DFT results

crystal; space group; case; functional; remark; CQ(¹¹⁵In) [MHz]; local spin population from Voronoi analysis [electrons]
indium gallium zinc oxide (InGaZnO4); #10; Zn-on-Ga antisite (Zn(Ga)), Ga and Zn ordered in rows, charge 0, spin 1/2, about Cs symmetry, nucleus: In with 6 O at 2.15 to 2.25 Å, 3.15 Å from the atom with the most spin; DD-PBE0 on HSE06 geometries; -; 193; -0.002
bixbyite In2O3; #206; Zn replacing In (Zn(In)), charge +1, spin 1, on the In site with 6 O at a mean 2.19 Å, about C2 symmetry, nucleus: In with 6 O at 2.12 to 2.27 Å, 2.27 Å from the atom with the most spin, mean of 2 alike; DD-PBE0 on HSE06 geometries; a lower, rearranged state exists; 185; -0.005